Computed values

At the PBE0-D3(BJ)//ωB97X-D3(BJ) level, the reaction of Ga(CH₃)₃ with SiH₄ to form Ga(SiH₃)(CH₃)₂ and CH₄ in the gas phase (remark: not checked against measurements) shows an enthalpic barrier at 298 K from infinitely separated reactants along the singlet reaction path of 120.8 kJ/mol. At the RPBE//r2SCAN+rVV10 level, the reaction NH2(surface) + 1/2 Br2(g) → Br(surface) + 1/2 N2(g) + H2(g) on β-Si₃N₄(0001) with 6.0 NH₂ and 6.0 NH per nm², after replacing 4.0 NH₂ per nm² by Br (1.50 nm² cell) (remark: not checked against measurements) shows a mean energy change of the reaction on going from zero to this coverage of 0.00 eV. At the DFT (LDA) level, AlN:Be (rock salt, 12.5 cation% Be, 4.17% of N sites vacant for charge compensation) (stress-free, one quasi-random Al42Be6N46 cell) (remark: not checked against measurements) shows a lattice constant a of 3.997 Å. At the r2SCAN+rVV10 level, an inhibitor layer of aniline (bound by aniline + OH* → C6H6N* + H2O) on disordered RuO₂ adlayer on Ru(0001) with surface OH coverage of 3.8 per nm² (model of native RuOx on Ru) (1.57 nm² cell) (remark: this method missed its lab check on layers' densities and losses; one patch of a glass that a learned potential made; sensitive to the site) shows a saturated surface coverage, with filling stopped when sites run out or the energy gain per further molecule is more than 0.6 eV below that of the first of 3.8 molecules per nm². At the r2SCAN+rVV10 level, the reaction Si-C + HF → Si-F + H-C of one molecule with one Si-C bond in hydrogenated amorphous silicon carbonitride (SiCN:H) with 21% H (modelled as Si46N32C26H28) (at one 1.96 Å bond picked for a low transition state, with the attacked Si bonded to 1 N and 3 C, and the leaving C to 4 Si at angles of 85°, 110° and 132° to the bond, in the product) (remark: the glass is a bond-switching model) shows a Si–C distance for the scissile bond (attacked to departing atom) of 3.10 Å, a distance between the attacked Si and the F of the molecule of 1.67 Å, a r(F_mol···H_transferred) of 1.68 Å and a d(C_leaving–H_transferred) of 1.08 Å. According to rev-vdW-DF2//r2SCAN+rVV10, the reaction HfCl4 → HfCl3* + Cl* at a full inhibitor layer of acetylacetone (enol) (bound by Hacac → C5H7O2* + ½ H2; 3.3 per nm²), less one molecule per cell, on Mo (110), bare (1.54 nm² cell) (remark: not checked against measurements) has an apparent barrier (transition state vs. separated reactants) of -1.15 eV, an Ea from the adsorbed state of 0.10 eV, a change in transition-state energy on inhibition, inhibited minus uninhibited, most favourable site on each surface of 1.69 eV and a reaction energy with the products still adsorbed, referenced to the separated reactants of -1.35 eV. According to r2SCAN-D4//ωB97X-D3(BJ), ReH₃⁻ formation by electron attachment to gas-phase ReH₄ with loss of a neutral hydrogen atom (remark: not checked against measurements) has a thermochemical threshold Eth(0 K) of 1.72 eV. According to HSE06 on r2SCAN geometries, a Ga atom (bonded to 4 O; 3.45 Å from the defect) at interstitial H (charge -1; as H on metal; nearest metals Ga at 1.6 Å, Zn at 2.6 Å, Zn at 2.9 Å, Zn at 3.0 Å and Zn at 3.0 Å) in a-In–Ga–Zn–O with cation ratio In:Ga:Zn = 1:1:4 (remark: such values missed their lab check; a learned potential made the glass; usually not the lowest form at this charge) has a ⁷¹Ga quadrupolar coupling constant C_Q of -9.6 MHz. According to rev-vdW-DF2, Hhfac adsorbed on Al-terminated θ-CuAl2(001) (Hhfac: hexafluoroacetylacetone (enol)) (remark: this method missed its lab check on binding energies) has a harmonic free energy of adsorption at 10 Pa and 200 °C of -1.51 eV, a harmonic free energy of adsorption at 10 Pa and 300 °C of -1.20 eV and a harmonic free energy of adsorption at 10 Pa and 400 °C of -0.89 eV. According to rev-vdW-DF2, the reaction SiH3N(C(CH3)(NCH3))(CH3)* → Me-amd* + SiH3* on Ir(111) (Me-amd: N,N'-dimethylacetamidinate) (remark: this method missed its lab check; it probably has a faster way to split; only an estimate, as no saddle converged; a reactant or product has no intact minimum) has a transition-state energy relative to the gas-phase reactant of -0.49 eV. At the HISS level, defect complex of Al_Ga and H near the interface of amorphous Al₂O₃ on amorphous InGa₃Zn₂O₈ (2.1 Å into the amorphous InGa3Zn2O8 from interface 1) (remark: one site in one model; shallow levels aren't counted) shows a stable defect charge from VBM to CBM of amorphous InGa₃Zn₂O₈ of 1 e. According to PBEsol (partly with r2SCAN force constants) + T-matrix and Boltzmann transport, a Co_Ga center in indium gallium zinc oxide (space group R3m) (ordered model, neutral, 2 unpaired electrons, averaged over directions) (remark: the same calculation in r2SCAN missed its lab check; leaves out scattering by the defect's spin or reorientation; the real, disordered material conducts heat much less well) has a threshold defect concentration (10% decrease in lattice thermal conductivity κ_lat, 300 K) of 6.8e+20 cm⁻³.